Simulation summary

Crystal, Functional, Relative energy (starting structure = 0) [eV]
"Si: silicon with 1 B, 1 N and 2 H added, and 1 Si removed, structure a5ab10", PBEsol, -3.28